Computed values

compound & case & theory & remark & ⁷¹Ga NMR quadrupolar coupling parameter C_Q [MHz] \\
\hline
amorphous InGaZnO4 of low density (5.53 g/cm³) & Ga atom (bonded to 4 O; 3.41 Å from the defect) at an O vacancy holding one H (charge -1; as H on metal; the missing O was bonded to 2 In, 1 Ga and 1 Zn; nearest metals Zn at 1.9 Å, Ga at 2.0 Å, In at 2.6 Å, In at 2.8 Å and Ga at 3.2 Å) & LAK on r2SCAN geometries & such values missed their lab check; a learned potential made the glass; metals trap two of the electrons, and in HSE06 such forms are almost never as stable as charge +1 & -7.3 \\